DFT results

With r²SCAN+rVV10 on r²SCAN geometries, we obtain for (111) cleavage through a layer of substitutional Rh on Ir sites in Ir (Fm3̄m) (3.91 Rh atoms/nm² (1 per 4 primitive surface cells), charge-neutral supercell, cleaved between atomic layers 2.22 Å apart) (remark: not checked against measurements) a relaxed W_sep (total for the two surfaces) of 5.87 J/m2.